Calculated properties

Formula; System; Functional; Remark; Result
BC* dissociation into B* and C* on the Si-terminated CoSi2(111) surface; -; harmonic transition-state theory on optB88-vdW//rev-vdW-DF2; the same calculation in rev-vdW-DF2 missed its lab check on barriers; "lg(k_fwd/s⁻¹) at 200 °C -4.3; lg(k_fwd/s⁻¹) at 300 °C -1.3; lg(k_fwd/s⁻¹) at 400 °C 0.9"
dissociation of adsorbed CH2CHCHCCH2 into adsorbed CH2CCHCCH2 and H on Mo(111); -; harmonic transition-state theory on optB88-vdW//rev-vdW-DF2; the same calculation in rev-vdW-DF2 missed its lab check on barriers; "lg(k_fwd/s⁻¹) at 200 °C 8.1; lg(k_fwd/s⁻¹) at 300 °C 9.0; lg(k_fwd/s⁻¹) at 400 °C 9.6; log10 of the reverse rate coefficient in s⁻¹ per surface site at 300 °C, for unit coverages of the reacting species 6.3; log10 of the reactive uptake coefficient per gas-surface collision at T = 300 °C 0.0"
Rh(CO)4* → Rh(CO)3* + CO* on Rh(111); -; harmonic transition-state theory on rev-vdW-DF2; "this method missed its lab check on barriers; a ligand is bound by another atom than usual; no saddle, as the path falls straight to the products"; "lg(k_fwd/s⁻¹) at 200 °C 12.4; lg(k_fwd/s⁻¹) at 300 °C 12.5; lg(k_fwd/s⁻¹) at 400 °C 12.5"
Ta(CH3O)3(NH2)* isomerization to Ta(CH3OH)(CH3O)2(NH)* on ε-TaN(10-11) (N termination); -; harmonic transition-state theory on r2SCAN+rVV10//rev-vdW-DF2; the same calculation in rev-vdW-DF2 missed its lab check on barriers; "lg(k_fwd/s⁻¹) at 200 °C 1.8; lg(k_fwd/s⁻¹) at 300 °C 3.9; lg(k_fwd/s⁻¹) at 400 °C 5.3; common logarithm of the rate constant of the back reaction in s⁻¹ at 300 °C 10.2"
SiFN(CH3)2* → N(CH3)2* + SiF* on Ru/Si-terminated RuSi(110) with the CsCl structure; -; harmonic transition-state theory on rev-vdW-DF2; this method missed its lab check on barriers; "lg(k_fwd/s⁻¹) at 200 °C 2.3; lg(k_fwd/s⁻¹) at 300 °C 4.2; lg(k_fwd/s⁻¹) at 400 °C 5.6; log10 of the reverse rate coefficient in s⁻¹ per surface site at 300 °C, for unit coverages of the reacting species 11.2"
decomposition of adsorbed cyclo[CH2CH2CH2CHCH2CH2CHCH] to adsorbed 1,5-cyclooctadiene and adsorbed H on Ir(211); cod: 1,5-cyclooctadiene; harmonic transition-state theory on RPBE//rev-vdW-DF2; -; "lg(k_fwd/s⁻¹) at 200 °C 11.0; lg(k_fwd/s⁻¹) at 300 °C 11.3; lg(k_fwd/s⁻¹) at 400 °C 11.6; log10 of the reverse rate coefficient in s⁻¹ per surface site at 300 °C, for unit coverages of the reacting species 4.5"
the reaction SiF2I* → SiF2* + I* on Co/Si-terminated CoSi(100); -; harmonic transition-state theory on RPBE//rev-vdW-DF2; -; "lg(k_fwd/s⁻¹) at 200 °C 11.3; lg(k_fwd/s⁻¹) at 300 °C 11.6; lg(k_fwd/s⁻¹) at 400 °C 11.8; log10 of the reverse rate coefficient in s⁻¹ per surface site at 300 °C, for unit coverages of the reacting species 11.7"
reaction Me-amd* → CH3NC(CH3)NCH2* + H* on Al/Rh-terminated RhAl(110); Me-amd: N,N'-dimethylacetamidinate; harmonic transition-state theory on rev-vdW-DF2; this method missed its lab check on barriers; "lg(k_fwd/s⁻¹) at 200 °C 6.5; lg(k_fwd/s⁻¹) at 300 °C 7.6; lg(k_fwd/s⁻¹) at 400 °C 8.3; log10 of the reverse rate coefficient in s⁻¹ per surface site at 300 °C, for unit coverages of the reacting species 5.7"
dissociation of adsorbed SiFCH3 into SiCH3* and F* on Si-terminated NiSi2(111); -; harmonic transition-state theory on r2SCAN+rVV10//rev-vdW-DF2; the same calculation in rev-vdW-DF2 missed its lab check on barriers; "lg(k_fwd/s⁻¹) at 200 °C 7.3; lg(k_fwd/s⁻¹) at 300 °C 8.2; lg(k_fwd/s⁻¹) at 400 °C 8.8; log10 of the reverse rate coefficient in s⁻¹ per surface site at 300 °C, for unit coverages of the reacting species 5.2"
dissociation of adsorbed SiBrCl3 into SiCl3* and Br* on Si-terminated TaSi2(10-12); -; harmonic transition-state theory on optB88-vdW//rev-vdW-DF2; the same calculation in rev-vdW-DF2 missed its lab check on barriers; "lg(k_fwd/s⁻¹) at 200 °C 7.9; lg(k_fwd/s⁻¹) at 300 °C 8.7; lg(k_fwd/s⁻¹) at 400 °C 9.2; log10 of the reverse rate coefficient in s⁻¹ per surface site at 300 °C, for unit coverages of the reacting species -1.1; log10 of the reactive uptake coefficient per gas-surface collision at T = 300 °C -3.4"
dissociation of adsorbed AlH3I into AlH2I* and H* on Al-terminated Al3Ti(110); -; harmonic transition-state theory on r2SCAN+rVV10//rev-vdW-DF2; the same calculation in rev-vdW-DF2 missed its lab check on barriers; "lg(k_fwd/s⁻¹) at 200 °C 12.3; lg(k_fwd/s⁻¹) at 300 °C 12.6; lg(k_fwd/s⁻¹) at 400 °C 12.7; log10 of the reverse rate coefficient in s⁻¹ per surface site at 300 °C, for unit coverages of the reacting species 11.8"
the reaction Al(N(CH3)2)2(acac)* → Al(N(CH3)2)2* + acac* on Al-terminated θ-CuAl2(001); acac: acetylacetonate; harmonic transition-state theory on RPBE//rev-vdW-DF2; "the surface itself rearranges; DFT didn't follow the whole path"; "lg(k_fwd/s⁻¹) at 200 °C -0.4; lg(k_fwd/s⁻¹) at 300 °C 1.9; lg(k_fwd/s⁻¹) at 400 °C 3.5; log10 of the reverse rate coefficient in s⁻¹ per surface site at 300 °C, for unit coverages of the reacting species 2.2; log10 of the reactive uptake coefficient per gas-surface collision at T = 300 °C -14.1"
Zn(C2H5)F* → ZnF* + C2H5* on Ru(0001); -; harmonic transition-state theory on RPBE//rev-vdW-DF2; the saddle is mainly another motion than the bond's breaking; "lg(k_fwd/s⁻¹) at 200 °C 8.4; lg(k_fwd/s⁻¹) at 300 °C 9.0; lg(k_fwd/s⁻¹) at 400 °C 9.5; log10 of the reverse rate coefficient in s⁻¹ per surface site at 300 °C, for unit coverages of the reacting species 4.5; log10 of the reactive uptake coefficient per gas-surface collision at T = 300 °C -3.0"
bond cleavage in adsorbed SiH2 yielding SiH* + H* on the Mo/Si termination of tetragonal MoSi2(110); -; harmonic transition-state theory on r2SCAN+rVV10//rev-vdW-DF2; "the same calculation in rev-vdW-DF2 missed its lab check on barriers; only an estimate, as no saddle converged"; "lg(k_fwd/s⁻¹) at 200 °C 12.1; lg(k_fwd/s⁻¹) at 300 °C 12.3; lg(k_fwd/s⁻¹) at 400 °C 12.4; log10 of the reverse rate coefficient in s⁻¹ per surface site at 300 °C, for unit coverages of the reacting species 12.3"
dehydrogenation of Hacac* to acac* and H* over Cu(111); Hacac: acetylacetone (enol), acac: acetylacetonate; harmonic transition-state theory on RPBE//rev-vdW-DF2; the reactant is unbound in this method, so this means little; "lg(k_fwd/s⁻¹) at 200 °C -0.7; lg(k_fwd/s⁻¹) at 300 °C 1.6; lg(k_fwd/s⁻¹) at 400 °C 3.3"
reaction W(CH3)F5* + H* → WF5* + CH4* on the W(110) surface; -; harmonic transition-state theory on r2SCAN+rVV10//rev-vdW-DF2; "the same calculation in rev-vdW-DF2 missed its lab check on barriers; only an estimate, as no saddle converged"; "log10 k_fwd (s⁻¹ per site, unit coverages) at 200 °C 12.6; log10 k_fwd (s⁻¹ per site, unit coverages) at 300 °C 12.8; log10 k_fwd (s⁻¹ per site, unit coverages) at 400 °C 13.0; log10 of the reverse rate coefficient in s⁻¹ per surface site at 300 °C, for unit coverages of the reacting species 5.3"
cyclo[C(CHCH3)CHCHCHCH]_ads → cyclo[C(CHCH3)CCHCHCH]_ads + H_ads at the Ni/Si-terminated NiSi(111) surface; -; harmonic transition-state theory on RPBE//rev-vdW-DF2; the surface itself rearranges; "lg(k_fwd/s⁻¹) at 200 °C -6.0; lg(k_fwd/s⁻¹) at 300 °C -2.9; lg(k_fwd/s⁻¹) at 400 °C -0.7; log10 of the reverse rate coefficient in s⁻¹ per surface site at 300 °C, for unit coverages of the reacting species -5.3; log10 of the reactive uptake coefficient per gas-surface collision at T = 300 °C -13.9"
reaction Al(MeCp)(CH3)* → Al(MeCp)* + CH3* on Al/Sc-terminated Al3Sc(111); -; harmonic transition-state theory on rev-vdW-DF2; this method missed its lab check on barriers; "lg(k_fwd/s⁻¹) at 200 °C 5.8; lg(k_fwd/s⁻¹) at 300 °C 7.0; lg(k_fwd/s⁻¹) at 400 °C 7.9; log10 of the reverse rate coefficient in s⁻¹ per surface site at 300 °C, for unit coverages of the reacting species 5.9"
breakup of surface-bound CHCHCHC into surface-bound CCHCHC and H fragments on (021)-oriented, Si-terminated C49 TiSi2 (crystal axes chosen so that a < c < b); -; harmonic transition-state theory on rev-vdW-DF2; this method missed its lab check on barriers; "lg(k_fwd/s⁻¹) at 200 °C 7.0; lg(k_fwd/s⁻¹) at 300 °C 8.0; lg(k_fwd/s⁻¹) at 400 °C 8.8; log10 of the reverse rate coefficient in s⁻¹ per surface site at 300 °C, for unit coverages of the reacting species 7.0"
reaction CH2CHCH* + O* → CHCHCH* + OH* on the Ni(111) surface; -; harmonic transition-state theory on rev-vdW-DF2; this method missed its lab check on barriers; "log10 k_fwd (s⁻¹ per site, unit coverages) at 200 °C 1.6; log10 k_fwd (s⁻¹ per site, unit coverages) at 300 °C 3.6; log10 k_fwd (s⁻¹ per site, unit coverages) at 400 °C 5.1; log10 of the reverse rate coefficient in s⁻¹ per surface site at 300 °C, for unit coverages of the reacting species 4.1"
the reaction AlHF* → AlH* + F* on Al/Ir-terminated IrAl(110); -; harmonic transition-state theory on rev-vdW-DF2; "this method missed its lab check on barriers; a bond is so stretched that an adsorbate may be little more than its pieces"; "lg(k_fwd/s⁻¹) at 200 °C -5.1; lg(k_fwd/s⁻¹) at 300 °C -2.0; lg(k_fwd/s⁻¹) at 400 °C 0.1"
reaction Ni(CH3C(O)CC(CH3)O)(acac)* → Ni(acac)* + CH3C(O)CC(CH3)O* on Al/Ni-terminated NiAl(110); acac: acetylacetonate; harmonic transition-state theory on RPBE//rev-vdW-DF2; no saddle was found on the path; "lg(k_fwd/s⁻¹) at 200 °C 11.6; lg(k_fwd/s⁻¹) at 300 °C 11.9; lg(k_fwd/s⁻¹) at 400 °C 12.1; log10 of the reverse rate coefficient in s⁻¹ per surface site at 300 °C, for unit coverages of the reacting species 7.6"
reaction TiCpCl3* + H* → TiCl3* + CpH* on Si-terminated TiSi(210) (axes b < c < a); -; harmonic transition-state theory on RPBE//rev-vdW-DF2; "the saddle is only one stage's, and another may be higher; a lower path, on which other bonds change too, may exist; a much lower path may exist; DFT didn't follow the whole path"; "log10 k_fwd (s⁻¹ per site, unit coverages) at 200 °C -2.4; log10 k_fwd (s⁻¹ per site, unit coverages) at 300 °C 0.4; log10 k_fwd (s⁻¹ per site, unit coverages) at 400 °C 2.3; log10 of the reverse rate coefficient in s⁻¹ per surface site at 300 °C, for unit coverages of the reacting species 4.8"
the reaction Si3H8* → SiH3SiHSiH3* + H* on Si-terminated PtSi(011) (axes b < a < c); -; harmonic transition-state theory on optB88-vdW//rev-vdW-DF2; the same calculation in rev-vdW-DF2 missed its lab check on barriers; "lg(k_fwd/s⁻¹) at 200 °C 10.6; lg(k_fwd/s⁻¹) at 300 °C 10.9; lg(k_fwd/s⁻¹) at 400 °C 11.1; log10 of the reverse rate coefficient in s⁻¹ per surface site at 300 °C, for unit coverages of the reacting species -0.9; log10 of the reactive uptake coefficient per gas-surface collision at T = 300 °C -0.8"
cyclo[CH(O)CHCHCHCH]* → CHCHCHCHCHO* on Co(0001); -; harmonic transition-state theory on rev-vdW-DF2; this method missed its lab check on barriers; "lg(k_fwd/s⁻¹) at 200 °C 8.6; lg(k_fwd/s⁻¹) at 300 °C 9.4; lg(k_fwd/s⁻¹) at 400 °C 9.9; common logarithm of the rate constant of the back reaction in s⁻¹ at 300 °C 6.2"
the reaction PO* → O* + P* on Al-terminated RuAl(100); -; harmonic transition-state theory on optB88-vdW//rev-vdW-DF2; the same calculation in rev-vdW-DF2 missed its lab check on barriers; "lg(k_fwd/s⁻¹) at 200 °C 9.3; lg(k_fwd/s⁻¹) at 300 °C 10.0; lg(k_fwd/s⁻¹) at 400 °C 10.4; log10 of the reverse rate coefficient in s⁻¹ per surface site at 300 °C, for unit coverages of the reacting species 1.7"
surface reaction SiCl(ads) → Cl(ads) + Si(ads) on Si-terminated t-WSi2(112), t = tetragonal; -; harmonic transition-state theory on r2SCAN+rVV10//rev-vdW-DF2; the same calculation in rev-vdW-DF2 missed its lab check on barriers; "lg(k_fwd/s⁻¹) at 200 °C 8.5; lg(k_fwd/s⁻¹) at 300 °C 9.2; lg(k_fwd/s⁻¹) at 400 °C 9.7; log10 of the reverse rate coefficient in s⁻¹ per surface site at 300 °C, for unit coverages of the reacting species 3.9"
CH3CH* → CH3* + CH* on Pt(111); -; harmonic transition-state theory on rev-vdW-DF2; this method missed its lab check on barriers; "lg(k_fwd/s⁻¹) at 200 °C 1.1; lg(k_fwd/s⁻¹) at 300 °C 3.2; lg(k_fwd/s⁻¹) at 400 °C 4.7; log10 of the reverse rate coefficient in s⁻¹ per surface site at 300 °C, for unit coverages of the reacting species -1.3"
CH3OH* → CH3* + OH* over Ni-terminated δ-Ni2Si (100) (b < a < c); -; harmonic transition-state theory on optB88-vdW//rev-vdW-DF2; the same calculation in rev-vdW-DF2 missed its lab check on barriers; "lg(k_fwd/s⁻¹) at 200 °C -1.5; lg(k_fwd/s⁻¹) at 300 °C 0.9; lg(k_fwd/s⁻¹) at 400 °C 2.5; log10 of the reverse rate coefficient in s⁻¹ per surface site at 300 °C, for unit coverages of the reacting species -4.8; log10 of the reactive uptake coefficient per gas-surface collision at T = 300 °C -8.2"
SiICH2CHCH2(ads) → SiCH2CHCH2(ads) + I(ads) on Si-terminated IrSi(011) (axes b < a < c); -; harmonic transition-state theory on RPBE//rev-vdW-DF2; -; "lg(k_fwd/s⁻¹) at 200 °C 7.9; lg(k_fwd/s⁻¹) at 300 °C 8.8; lg(k_fwd/s⁻¹) at 400 °C 9.4; log10 of the reverse rate coefficient in s⁻¹ per surface site at 300 °C, for unit coverages of the reacting species 5.5"
step NbCl5* + Si* → NbCl4* + SiCl* on NbSi2(10-12) with Si termination; -; harmonic transition-state theory on r2SCAN+rVV10//rev-vdW-DF2; "the same calculation in rev-vdW-DF2 missed its lab check on barriers; the saddle has no imaginary mode on a rigid slab"; "log10 k_fwd (s⁻¹ per site, unit coverages) at 200 °C 1.1; log10 k_fwd (s⁻¹ per site, unit coverages) at 300 °C 3.1; log10 k_fwd (s⁻¹ per site, unit coverages) at 400 °C 4.4; log10 of the reverse rate coefficient in s⁻¹ per surface site at 300 °C, for unit coverages of the reacting species -3.4"
the reaction Mo(HF)(NH)F* → Mo(NH)F* + HF* on Mo/N-terminated β-Mo2N(001); -; harmonic transition-state theory on RPBE//rev-vdW-DF2; -; "lg(k_fwd/s⁻¹) at 200 °C 12.3; lg(k_fwd/s⁻¹) at 300 °C 12.5; lg(k_fwd/s⁻¹) at 400 °C 12.6; log10 of the reverse rate coefficient in s⁻¹ per surface site at 300 °C, for unit coverages of the reacting species 12.3"